Calculated properties

## RbKP<sub>3</sub> (Fmmm, orthorhombic)
r²SCAN results
magnetic moment: 0.00 μB/atom

## Hf<sub>2</sub>Co (I4/mcm, tetragonal)
r²SCAN results
maximum local moment m<sub>max</sub>: 0.74 Bohr magnetons
magnetization: 0.00 T
magnitude of the spin polarization at the Fermi level: 0.00 %
energy of the lowest non-ferromagnetic order relative to the ferromagnetic state: -23 meV per magnetic atom

## Pd<sub>5</sub>Se<sub>8</sub> (F-43m, cubic)
r²SCAN+rVV10 results
ΔH<sub>f</sub>: -0.29 eV per atom

## YCrTeO<sub>6</sub> (P-31c, trigonal)
r²SCAN results
remark: without scattering by spins
lattice contribution to the thermal conductivity along a at room temperature (Boltzmann transport, r2SCAN functional): 13.92 W m⁻¹ K⁻¹
component of the lattice thermal conductivity tensor along b at room temperature (DFT-r2SCAN, BTE): 13.92 W m⁻¹ K⁻¹
κ<sub>L</sub>,c(300 K) from DFT (r2SCAN) + phonon BTE: 9.51 W m⁻¹ K⁻¹
κ<sub>L</sub> (avg., isotopically pure, 300 K, r2SCAN-BTE): 12.57 W m⁻¹ K⁻¹
κ<sub>L</sub> along the highest-κ direction at room temperature (r2SCAN, BTE): 13.92 W m⁻¹ K⁻¹

## alpha-ZnSO<sub>4</sub>, (011) surface
r²SCAN results
surface energy per unit area: 0.50 J/m2

## NiAlTeO<sub>6</sub> (Pc, monoclinic)
HSE06, on the structure from r²SCAN+U, of the electrons alone, at long wavelengths results
real part of the refractive index: 2.250
linear birefringence: 0.292

## Ca<sub>3</sub>BN<sub>3</sub> (P4/mmm, tetragonal), temperature: 300
Boltzmann equation in PET-MAD, on a structure that the potential relaxed and DFT didn't results
orientationally averaged κ<sub>ph</sub> at room temperature from the BTE with MLIP force constants: 10.10 W m⁻¹ K⁻¹
κ<sub>ph</sub> at room temperature along the most thermally conductive direction, from the BTE using a machine learning potential (MLP): 12.61 W m⁻¹ K⁻¹
Boltzmann-transport lattice thermal conductivity κ<sub>l</sub> along the poorest-conducting direction at room temperature from a machine-learned force field: 5.09 W m⁻¹ K⁻¹
ratio of maximum to minimum directional lattice thermal conductivity at room temperature from the Boltzmann transport equation with a machine learning interatomic potential: 2.48
isotopically pure mean κ<sub>L</sub> at room temperature (MLIP, BTE): 10.37 W m⁻¹ K⁻¹
avg. phonon linewidth/frequency (300 K, BTE, ML potential): 1.67 %

## ZrGe<sub>4</sub>O<sub>10</sub> (P-1, triclinic)
r²SCAN results
compression modulus: 238 GPa

## Cd<sub>5</sub>SeS<sub>4</sub> (R3m, rhombohedral)
AMSET without the carriers' screening of phonons (r²SCAN's bands fitted to HSE06's, with spin-orbit coupling) results
electron mobility at 900 K (AMSET): 55 cm²/Vs
maximum n-type power factor at 900 K (AMSET): 4.3 μW/(cm K²)
S (AMSET, n<sub>e</sub> = 10¹⁹ cm⁻³, T = 900 K): -219 μV K⁻¹
peak n-type ZT at 900 K with an assumed lattice thermal conductivity: 0.30
AMSET-calculated n-type mobility at 900 K along the axis with the second-highest mobility: 57 cm²/Vs
Fröhlich scattering rate for electrons in the pristine material at 900 K: 161.2 per ps

## LaMo<sub>2</sub>O<sub>6</sub> (P2<sub>1</sub>, monoclinic)
r²SCAN+U results
calculated E<sub>gap</sub>: 1.54 eV

## Sr<sub>2</sub>Co(SO<sub>3</sub>)<sub>3</sub> (P-1, triclinic)
r²SCAN+U results
shear modulus of elasticity: 23 GPa
Young's modulus: 59 GPa

## chalcopyrite BeSiAs<sub>2</sub>
r²SCAN+rVV10 results
ΔH<sub>f</sub>: -0.30 eV per atom

## CoSbS (P2<sub>1</sub>3, cubic)
r²SCAN+rVV10 results
mass density: 7.21 g/cc
formation energy with respect to competing phases: 17 meV per atom
E<sub>coh</sub> per atom: 4.01 eV per atom
experimental value: density = 7.08 g/cm³ (ullmannite type, 298 K, high-pressure modification, X-ray density)

## NiRh<sub>2</sub>Zn<sub>3</sub> (P-3m1, trigonal)
r²SCAN results
ΔH<sub>f</sub>: -0.39 eV per atom

## Li<sub>6</sub>In<sub>3</sub>Sn (P2<sub>1</sub>/m, monoclinic)
r²SCAN results
magnetic moment: 0.00 μB/atom

## ZnAlPSe (Pmn2<sub>1</sub>, orthorhombic)
r²SCAN+rVV10 results
compression modulus: 78 GPa

## Ti<sub>5</sub>In<sub>2</sub>Sb (I4/mcm, tetragonal)
r²SCAN results
volume: 19.2 Å³/atom

## Sr12Fe8O27 (P-1)
r²SCAN+U results
remark: the magnetic order is undecided
maximum local moment m<sub>max</sub>: 3.62 Bohr magnetons
magnetization: 0.66 T
magnitude of the spin polarization at the Fermi level: 100 %
energy of the lowest non-ferromagnetic order relative to the ferromagnetic state: 0.0 meV per magnetic atom

## PrFeGe3 (I4mm)
r²SCAN results
remark: 4f moments left out
maximum local moment m<sub>max</sub>: 1.55 Bohr magnetons
magnetization: 0.13 T
magnitude of the spin polarization at the Fermi level: 8 %
energy of the lowest non-ferromagnetic order relative to the ferromagnetic state: 31 meV per magnetic atom

## antifluorite Li2Te (Fm-3m)
r²SCAN results
calculated E<sub>gap</sub>: 2.94 eV

## TcCo<sub>2</sub>Ga<sub>4</sub> (P4/mmm, tetragonal)
r²SCAN results
shear modulus of elasticity: 73 GPa
Young's modulus: 190 GPa

## scheelite-type BaMoO<sub>4</sub> (I4<sub>1</sub>/a, tetragonal), (001) surface
r²SCAN+U results
surface energy per unit area: 0.43 J/m2

## ScNi2Si2 (I4/mmm)
r²SCAN results
ΔH<sub>f</sub>: -0.81 eV per atom

## HgAl2S4 (Fd-3m)
r²SCAN+rVV10 results
magnetic moment: 0.00 μB/atom